DFT results

We ran ωB97M-V//ωB97X-D3(BJ) on gaseous RhBr3 (name: rhodium tribromide) (remark: not checked against measurements; a ground state's spin is unsure; not a one-electron transition, so may not be a spectrum's first strong band) and found that its anion vertical detachment energy is 4.82 eV. We ran r2SCAN+rVV10 on the reaction N-H* + Mo(C6H6)2 → N-Mo(C6H6)(C6H6·H)* on AlN(0001), with NH2 on three in four of the top Al atoms and NH3 on the rest (1.00 nm² cell) (remark: the polar slab has an unscreened field) and found that its atoms-in-molecules (AIM) charge of the reacting N atom at the transition state is -1.63 e, its atoms-in-molecules (AIM) charge of the reacting H atom at the transition state is 0.17 e, its atoms-in-molecules (AIM) charge of the reacting Mo atom at the transition state is 1.27 e and its atoms-in-molecules (AIM) charge of the reacting C atom at the transition state is -0.20 e. When interstitial Zn in 4H-SiC (space group P63mc) (4H polytype, charge +2, no free-carrier scattering, averaged over directions) is calculated with HSE06 (partly with r2SCAN force constants) + T-matrix and Boltzmann transport (remark: the same calculation in r2SCAN missed its lab check on dopants that give free carriers; the defect's scattering is probably a little low; rough, as it's largely extrapolated to long waves), the lattice thermal conductivity κL (300 K, 1e21 defects/cm³) is 69.3 W/(m·K). When H2 on the (111) surface of iridium precovered with 2.9 PF3 species per nm² (1.03 nm² cell) is calculated with RPBE//rev-vdW-DF2 (remark: the same calculation in rev-vdW-DF2 missed its lab check on clean surfaces), the adsorption energy (negative values indicate binding) is -0.04 eV and the adsorption energy relative to that on the clean surface (positive = destabilized) is -0.07 eV. When an O atom (neighbours Ga at 1.85 Å (which has 4 O), Ga at 1.92 Å (5 O), Ga at 1.98 Å (5 O)) in amorphous indium-gallium oxide (1:5 In:Ga) (defect-free, quenched sample 1) is calculated with HSE06 ΔSCF on r2SCAN geometries (remark: not checked against measurements; a learned potential made the glass), the XPS chemical shift ΔEb of the O 1s level relative to its mean in the defect-free film is -0.25 eV. When tetragonal (P42/nmc) HfO2 co-doped with Gd on 12.5% and Ce on 6.25% of the cation sites, with compensating vacancies on 3.12% of the O sites (stress-free, one quasi-random Hf26Gd4Ce2O62 cell) is calculated with r2SCAN+rVV10 (remark: the tetragonal cell is distorted, and is tetragonal only on average), the average Bader charge per Gd atom is 2.22 e, the average Bader charge per Hf atom is 2.73 e, the average Bader charge per Ce atom is 2.41 e and the average Bader charge per O atom is -1.36 e. When the Kr + Te system (two neutral atoms in free space) (lowest electronic state found, head-on collision, by centre-of-mass energy) is calculated with scalar-relativistic r2SCAN (remark: not checked against measurements), the r_min at 1000 eV is 0.689 Å and the r_min at 3000 eV is 0.4832 Å. When a cobalt interstitial (Co_i) in N1 Nb1 (space group P-6m2, #187) is calculated with PBEsol on r2SCAN geometries (remark: not checked against measurements), the Co defect formation energy (reference: elemental bulk Co) is 5.75 eV.